Simulation summary

At the r2SCAN+rVV10 level, B-doped wurtzite AlN with B on 8.33% of cation sites ((0001) thin film under +1% biaxial strain, one quasirandom Al44B4N48 supercell) shows an average Born effective charge of Al perpendicular to the c axis of 2.53 e, a mean Born dynamical charge of Al along [0001] or [001] (c axis) of 2.71 e, an average Born effective charge of B perpendicular to the c axis of 2.38 e, a mean Born dynamical charge of B along [0001] or [001] (c axis) of 2.33 e, an average Born effective charge of N perpendicular to the c axis of -2.52 e and a mean Born dynamical charge of N along [0001] or [001] (c axis) of -2.68 e.
At the DFT-r2SCAN level, Mo at the Zr position (Mo_Zr) in tetragonal zirconium oxide (ZrO2) in P42/nmc, #137 shows a molybdenum Bader net charge at a total defect charge of +2 of 2.85 e, a molybdenum Bader net charge at a total defect charge of +1 of 2.59 e, a molybdenum Bader net charge at a total defect charge of 0 of 2.31 e and a molybdenum Bader net charge at a total defect charge of -1 of 1.89 e.
According to DD-PBE0 on HSE06 geometries, a C interstitial (C_i) in zinc-blende Si0.5Ge0.5 in F-43m, #216 (an ordered alloy, charge -1, spin 1/2, about Cs symmetry, nucleus: Ge with 4 Si at 2.37 to 2.40 Å, 3.72 Å from the atom with the most spin, mean of 2 alike) has a Voronoi spin population of the atom of 0.027 electrons.
At the LAK + Boltzmann transport level, CsCl-type ScAl(110) with one adsorbed Cl atom per cell (128 Å² surface cell) (remark: the same calculation in r2SCAN missed its lab check on pure metals; the bare face reconstructs in this cell) shows a diffuse scattering fraction 1 - p (0 for specular scattering) of 0.150, a direction-averaged (ρ − ρ_bulk)·d per surface of a thick film of 5.77 μΩ cm nm, a thickness-normalized surface resistivity contribution, Δρ·t per surface, thick film, [001] current direction of 4.51 μΩ cm nm, a thickness-normalized surface resistivity contribution, Δρ·t per surface, thick film, [1-10] current direction of 6.99 μΩ cm nm, a σ_diff per defect of 14.3 Å² and an increase in ρt over the clean surface, normalized to 1 defect per nm² of 5.48 μΩ cm nm.
At the DFT-r2SCAN level, Ru at the In position (Ru_In) in ZB InP (charge state +1) shows an off-centre shift of ruthenium relative to the lattice site of 0.01 Å.
According to r2SCAN on r2SCAN+rVV10 geometries, reacted NF3 (split into N (on Al and Ni) and 3 × F (on Al)) on bare, unpassivated (110) NiAl (coverage = 1.08/nm2) (remark: other products may be lower) has a work function after adsorption of 5.37 eV.
According to harmonic transition-state theory on RPBE//rev-vdW-DF2, SiH2F(ads) → SiHF(ads) + H(ads) on Si-terminated PtSi(011) (axes b < a < c) has a log10(k_f/s⁻¹) at 200 °C of 5.4, a log10(k_f/s⁻¹) at 300 °C of 6.5, a log10(k_f/s⁻¹) at 400 °C of 7.3 and a log10 of the reverse rate coefficient in s⁻¹ per surface site at 300 °C, for unit coverages of the reacting species of 5.2.
According to transition-state theory on r2SCAN+rVV10, the reaction O-H* + Hf(NMe2)4 → O-Hf(NMe2)3* + HNMe2 (Hf(NMe2)4 = tetrakis(dimethylamido)hafnium) at a full inhibitor layer of tris(dimethylamino)(methyl)silane (bound by SiMe(NMe2)3 + H* → SiC5H15N2* + C2H7N; 1.4 per nm²), less one molecule per cell, on a-SiO2 with a surface OH coverage of 4.1 per nm² (surface cell area 1.45 nm², p = 10 Pa) (remark: not checked against measurements; an upper limit; one patch of a glass that a learned potential made; other bonds change too; the slab has a lower form; with estimated vibrations) has a −k_B d ln k_des/d(1/T) of the gaseous product at 250 °C of 0.65 eV, a log10 of the attempt frequency for desorption of the volatile product in s⁻¹ at 250 °C of 16.8 and a common logarithm of k_des in s⁻¹ for the volatile product at 250 °C of 10.6.